La4CoAg3 in P4/mmm was studied in r2SCAN meta-GGA, where its number of electrons in occupied 5d states per La atom equals 2.3, its occupied La 5d band center relative to the Fermi level equals -1.70 eV, its number of electrons in occupied 4f states per La atom equals 0.2, its occupied La 4f band center relative to the Fermi level equals -1.40 eV, its number of electrons in occupied 3d states per Co atom equals 7.7 and its occupied Co 3d band center relative to the Fermi level equals -1.99 eV.

SrRh2Zn2B in P4/mmm was studied in r2SCAN meta-GGA, where its number of electrons in occupied 4d states per Rh atom equals 8.5, its occupied Rh 4d band center relative to the Fermi level equals -3.05 eV, its number of electrons in occupied 3d states per Zn atom equals 10, its occupied Zn 3d band center relative to the Fermi level equals -7.34 eV, its number of electrons in occupied 2p states per B atom equals 2.5 and its occupied B 2p band center relative to the Fermi level equals -3.89 eV.

Within r2SCAN+U, LiTl2MnF6 in I4/mmm is found to have a number of electrons in occupied 2p states per F atom of 5.6 and an occupied F 2p band center relative to the valence band maximum of -3.39 eV.

Within r2SCAN meta-GGA, Zr5Ti2In5 in C2/m is found to have a number of electrons in occupied 4d states per Zr atom of 3.1, an occupied Zr 4d band center relative to the Fermi level of -1.55 eV, a number of electrons in occupied 3d states per Ti atom of 2.8, an occupied Ti 3d band center relative to the Fermi level of -1.09 eV, a number of electrons in occupied 5s states per In atom of 1.1 and an occupied In 5s band center relative to the Fermi level of -6.01 eV.

Y3Co2Ga3 in Cmcm was studied in r2SCAN meta-GGA, where its number of electrons in occupied 4p states per Ga atom equals 2.5 and its occupied Ga 4p band center relative to the Fermi level equals -2.17 eV.

Within r2SCAN meta-GGA, Ca2Pt2Ga3Sn in Cm is found to have a number of electrons in occupied 5s states per Sn atom of 1.4, an occupied Sn 5s band center relative to the Fermi level of -7.65 eV, a number of electrons in occupied 5p states per Sn atom of 3.0 and an occupied Sn 5p band center relative to the Fermi level of -3.19 eV.

Within r2SCAN meta-GGA, Ta6RhIr5 in Immm is found to have a number of electrons in occupied 5d states per Ta atom of 3.9, an occupied Ta 5d band center relative to the Fermi level of -2.90 eV, a number of electrons in occupied 4d states per Rh atom of 8.2, an occupied Rh 4d band center relative to the Fermi level of -3.09 eV, a number of electrons in occupied 5d states per Ir atom of 7.9 and an occupied Ir 5d band center relative to the Fermi level of -3.44 eV.

Within r2SCAN meta-GGA, TiRhIn in P4/mmm is found to have a number of electrons in occupied 3d states per Ti atom of 2.8, an occupied Ti 3d band center relative to the Fermi level of -2.12 eV, a number of electrons in occupied 4d states per Rh atom of 8.4, an occupied Rh 4d band center relative to the Fermi level of -3.17 eV, a number of electrons in occupied 5s states per In atom of 1.0 and an occupied In 5s band center relative to the Fermi level of -6.60 eV.

CaZrTi2O7 in P-1 was studied in r2SCAN meta-GGA, where its number of electrons in occupied 4d states per Zr atom equals 1.7, its occupied Zr 4d band center relative to the valence band maximum equals -2.95 eV, its number of electrons in occupied 3d states per Ti atom equals 1.9, its occupied Ti 3d band center relative to the valence band maximum equals -3.07 eV, its number of electrons in occupied 2p states per O atom equals 5.0 and its occupied O 2p band center relative to the valence band maximum equals -2.09 eV.

Ba2CaSbO6 in R-3 was studied in r2SCAN meta-GGA, where its number of electrons in occupied 5p states per Ba atom equals 5.9, its occupied Ba 5p band center relative to the Fermi level equals -10.63 eV, its number of electrons in occupied 5s states per Sb atom equals 0.6, its occupied Sb 5s band center relative to the Fermi level equals -6.92 eV, its number of electrons in occupied 5p states per Sb atom equals 1.0 and its occupied Sb 5p band center relative to the Fermi level equals -3.76 eV.

6H-ZnS in P6_3mc was studied in r2SCAN meta-GGA, where its number of electrons in occupied 3d states per Zn atom equals 10, its occupied Zn 3d band center relative to the valence band maximum equals -6.13 eV, its number of electrons in occupied 3p states per S atom equals 5.2 and its occupied S 3p band center relative to the valence band maximum equals -2.63 eV.

Within r2SCAN meta-GGA, Ni5Cu in P4/mmm is found to have a number of electrons in occupied 3d states per Ni atom of 8.8, an occupied Ni 3d band center relative to the Fermi level of -2.30 eV, a number of electrons in occupied 3d states per Cu atom of 9.8 and an occupied Cu 3d band center relative to the Fermi level of -3.05 eV.

La2Mg4RhIr in Amm2 was studied in r2SCAN meta-GGA, where its number of electrons in occupied 5d states per Ir atom equals 8.5 and its occupied Ir 5d band center relative to the Fermi level equals -2.32 eV.

Ru2TiSn in P4/mmm was studied in r2SCAN meta-GGA, where its number of electrons in occupied 5p states per Sn atom equals 2.7 and its occupied Sn 5p band center relative to the Fermi level equals -4.66 eV.

Within r2SCAN+rVV10, C8H7BrO4 in P2_1/c is found to have a number of electrons in occupied 2p states per C atom of 2.5, an occupied C 2p band center relative to the valence band maximum of -5.02 eV, a number of electrons in occupied 1s states per H atom of 0.7, an occupied H 1s band center relative to the valence band maximum of -4.77 eV, a number of electrons in occupied 2p states per O atom of 4.4 and an occupied O 2p band center relative to the valence band maximum of -3.81 eV.

MnFe2PtN in P4/mmm was studied in r2SCAN meta-GGA, where its number of electrons in occupied 2p states per N atom equals 4.4 and its occupied N 2p band center relative to the Fermi level equals -6.40 eV.

Sc3Zn3Ga in Imm2 was studied in r2SCAN meta-GGA, where its number of electrons in occupied 3d states per Sc atom equals 2.0, its occupied Sc 3d band center relative to the Fermi level equals -1.44 eV, its number of electrons in occupied 3d states per Zn atom equals 9.9, its occupied Zn 3d band center relative to the Fermi level equals -7.31 eV, its number of electrons in occupied 4s states per Ga atom equals 1.4 and its occupied Ga 4s band center relative to the Fermi level equals -6.67 eV.

Within r2SCAN+rVV10, RbPaCl14 in P1 is found to have a number of electrons in occupied 4p states per Rb atom of 6.0, an occupied Rb 4p band center relative to the valence band maximum of -8.98 eV, a number of electrons in occupied 6d states per Pa atom of 2.5, a number of electrons in occupied 5f states per Pa atom of 1.6, an occupied Pa 5f band center relative to the valence band maximum of -1.38 eV and a number of electrons in occupied 3p states per Cl atom of 5.1.

LTT Pr2NiO4 was studied in r2SCAN+U, where its number of electrons in occupied 5d states per Pr atom equals 1.3, its occupied Pr 5d band center relative to the valence band maximum equals -3.43 eV, its number of electrons in occupied 3d states per Ni atom equals 8.2, its occupied Ni 3d band center relative to the valence band maximum equals -2.79 eV, its number of electrons in occupied 2p states per O atom equals 5.0 and its occupied O 2p band center relative to the valence band maximum equals -2.94 eV.

Ac2MgNpS6 in P2_1/c was studied in r2SCAN+rVV10, where its number of electrons in occupied 6d states per Ac atom equals 1.7, its number of electrons in occupied 5f states per Ac atom equals 0.5, its occupied Ac 5f band center relative to the valence band maximum equals -3.23 eV, its number of electrons in occupied 6d states per Np atom equals 2.4, its number of electrons in occupied 5f states per Np atom equals 3.9 and its occupied Np 5f band center relative to the valence band maximum equals -0.61 eV.

Within r2SCAN meta-GGA, La2MnNiSi4 in Amm2 is found to have a number of electrons in occupied 3d states per Ni atom of 8.9, an occupied Ni 3d band center relative to the Fermi level of -1.98 eV, a number of electrons in occupied 3p states per Si atom of 2.9 and an occupied Si 3p band center relative to the Fermi level of -3.42 eV.

Bi2FeHfO6 in P2_1/c was studied in r2SCAN+U, where its number of electrons in occupied 5d states per Hf atom equals 1.7, its occupied Hf 5d band center relative to the valence band maximum equals -4.58 eV, its number of electrons in occupied 2p states per O atom equals 5.0 and its occupied O 2p band center relative to the valence band maximum equals -3.57 eV.

C16H16ClNO2S in P-1 was studied in r2SCAN+rVV10, where its number of electrons in occupied 2p states per C atom equals 2.9, its occupied C 2p band center relative to the valence band maximum equals -5.00 eV, its number of electrons in occupied 1s states per H atom equals 0.7, its occupied H 1s band center relative to the valence band maximum equals -5.81 eV, its number of electrons in occupied 2p states per O atom equals 4.8 and its occupied O 2p band center relative to the valence band maximum equals -3.60 eV.

Pb5I2F8 in R3m was studied in r2SCAN+rVV10, where its number of electrons in occupied 2p states per F atom equals 5.6 and its occupied F 2p band center relative to the valence band maximum equals -3.49 eV.

Within r2SCAN+rVV10, BaCd2SbP in P3m1 is found to have a number of electrons in occupied 5p states per Ba atom of 6.0, an occupied Ba 5p band center relative to the Fermi level of -13.80 eV, a number of electrons in occupied 4d states per Cd atom of 10, an occupied Cd 4d band center relative to the Fermi level of -9.17 eV, a number of electrons in occupied 5s states per Sb atom of 1.8 and an occupied Sb 5s band center relative to the Fermi level of -9.27 eV.

Within r2SCAN meta-GGA, Y8Sn5Bi in I-4 is found to have a number of electrons in occupied 6s states per Bi atom of 1.6, an occupied Bi 6s band center relative to the Fermi level of -11.50 eV, a number of electrons in occupied 6p states per Bi atom of 3.8 and an occupied Bi 6p band center relative to the Fermi level of -3.02 eV.

Within r2SCAN meta-GGA, La3Pt8Ga in R3m is found to have a number of electrons in occupied 5d states per La atom of 2.1, an occupied La 5d band center relative to the Fermi level of -3.48 eV, a number of electrons in occupied 4f states per La atom of 0.2, an occupied La 4f band center relative to the Fermi level of -2.59 eV, a number of electrons in occupied 5d states per Pt atom of 8.9 and an occupied Pt 5d band center relative to the Fermi level of -3.49 eV.

Rb3NaAg2Sb2 in Pm was studied in r2SCAN+rVV10, where its number of electrons in occupied 4p states per Rb atom equals 6.0, its occupied Rb 4p band center relative to the valence band maximum equals -11.79 eV, its number of electrons in occupied 4d states per Ag atom equals 9.9, its occupied Ag 4d band center relative to the valence band maximum equals -3.92 eV, its number of electrons in occupied 5s states per Sb atom equals 1.7 and its occupied Sb 5s band center relative to the valence band maximum equals -8.12 eV.

GdBiV2O8 in I-4m2 was studied in r2SCAN meta-GGA, where its number of electrons in occupied 6p states per Bi atom equals 1.1, its occupied Bi 6p band center relative to the valence band maximum equals -4.04 eV, its number of electrons in occupied 3d states per V atom equals 2.9, its occupied V 3d band center relative to the valence band maximum equals -3.28 eV, its number of electrons in occupied 2p states per O atom equals 4.8 and its occupied O 2p band center relative to the valence band maximum equals -2.28 eV.

MoNiRhPt in I-4m2 was studied in r2SCAN meta-GGA, where its number of electrons in occupied 4d states per Mo atom equals 5.1, its occupied Mo 4d band center relative to the Fermi level equals -3.33 eV, its number of electrons in occupied 3d states per Ni atom equals 8.8, its occupied Ni 3d band center relative to the Fermi level equals -1.72 eV, its number of electrons in occupied 4d states per Rh atom equals 8.2 and its occupied Rh 4d band center relative to the Fermi level equals -3.19 eV.

Within r2SCAN+rVV10, Ag2BiSbTe4 in I-4m2 is found to have a number of electrons in occupied 4d states per Ag atom of 9.9, an occupied Ag 4d band center relative to the Fermi level of -4.09 eV, a number of electrons in occupied 6s states per Bi atom of 1.9, an occupied Bi 6s band center relative to the Fermi level of -11.23 eV, a number of electrons in occupied 6p states per Bi atom of 2.6 and a number of electrons in occupied 5s states per Sb atom of 1.9.

Within r2SCAN+U, Sr2EuCu2NbO8 in I4/mcm is found to have a number of electrons in occupied 5d states per Eu atom of 1.2, an occupied Eu 5d band center relative to the valence band maximum of -3.34 eV, a number of electrons in occupied 4f states per Eu atom of 6.3, an occupied Eu 4f band center relative to the valence band maximum of -1.11 eV, a number of electrons in occupied 3d states per Cu atom of 9.2 and an occupied Cu 3d band center relative to the valence band maximum of -3.69 eV.